Simulation summary

La2ZnAl2 in C2/m was studied in DFT (r2SCAN), where its mean Bader basin volume (La) equals 26.2 Å³, its mean Bader basin volume (Zn) equals 24.3 Å³ and its mean Bader basin volume (Al) equals 25.6 Å³.
BaCaBi in P4/nmm, no. 129 was studied in r2SCAN+rVV10, where its mean Bader basin volume (Ba) equals 35.0 Å³, its mean Bader basin volume (Ca) equals 18.1 Å³ and its mean Bader basin volume (Bi) equals 63.0 Å³.
HfGa₂Al₃ in P-4m2, no. 115 was studied in DFT (r2SCAN), where its mean Bader basin volume (Hf) equals 16.0 Å³, its mean Bader basin volume (Ga) equals 23.7 Å³ and its mean Bader basin volume (Al) equals 14.5 Å³.
In₂Rh₃O₈ in C2/m, no. 12 was studied in DFT (r2SCAN), where its mean Bader basin volume (In) equals 13.3 Å³, its mean Bader basin volume (Rh) equals 11.2 Å³ and its mean Bader basin volume (O) equals 11.8 Å³.
BaSr₁₀Ca₂ in Fmmm, no. 69 was studied in DFT (r2SCAN), where its mean Bader basin volume (Ba) equals 50.1 Å³, its mean Bader basin volume (Sr) equals 54.0 Å³ and its mean Bader basin volume (Ca) equals 70.5 Å³.
Within r2SCAN+rVV10, Mg4CdSe5 in P3m1 is found to have a mean Bader basin volume (Mg) of 6.8 Å³, a mean Bader basin volume (Cd) of 21.6 Å³ and a mean Bader basin volume (Se) of 43.3 Å³.
ScMgPt in Pnma was studied in DFT (r2SCAN), where its mean Bader basin volume (Sc) equals 11.8 Å³, its mean Bader basin volume (Mg) equals 6.3 Å³ and its mean Bader basin volume (Pt) equals 38.7 Å³.
PdCu₂Zn in P4/mmm, no. 123 was studied in DFT (r2SCAN), where its mean Bader basin volume (Pd) equals 16.1 Å³, its mean Bader basin volume (Cu) equals 11.8 Å³ and its mean Bader basin volume (Zn) equals 11.3 Å³.
Within r2SCAN+rVV10, Fr₂KYBr₆ in Fm-3m, no. 225 is found to have a mean Bader basin volume (Fr) of 48.5 Å³, a mean Bader basin volume (K) of 19.2 Å³, a mean Bader basin volume (Y) of 14.3 Å³ and a mean Bader basin volume (Br) of 43.8 Å³.
Within DFT (r2SCAN), CuAgZn₅ in P4/mmm, no. 123 is found to have a mean Bader basin volume (Cu) of 13.8 Å³, a mean Bader basin volume (Ag) of 17.5 Å³ and a mean Bader basin volume (Zn) of 14.7 Å³.
Within DFT (r2SCAN), CaLa₂Ni₃Pt₆ in R-3m, no. 166 is found to have a mean Bader basin volume (Ca) of 13.4 Å³, a mean Bader basin volume (La) of 19.4 Å³, a mean Bader basin volume (Ni) of 12.9 Å³ and a mean Bader basin volume (Pt) of 20.5 Å³.
Pt₅Zn₂Ge in Pbam, no. 55 was studied in DFT (r2SCAN), where its mean Bader basin volume (Pt) equals 17.3 Å³, its mean Bader basin volume (Zn) equals 9.8 Å³ and its mean Bader basin volume (Ge) equals 11.3 Å³.